Calculated properties

HSE12s run on AuCu3Al2 [I41/amd], (001) surface, 5.7 Å film (remark: doubtful) finished: E_vac − EF = 4.46 eV
r2SCAN run on MnCo5 [P4/mmm], (101) surface, 11.9 Å film (remark: doubtful) finished: E_vac − EF = 4.46 eV
MVS run on NbRh2Zn(1 0 0) surface [I4/mmm], film thickness 4.0 Å finished: E_vac − EF = 4.63 eV
HSE06 run on Ni3Bi2Te2(0 0 1) surface [C2/m], film thickness 11.5 Å finished: E_vac − EF = 4.42 eV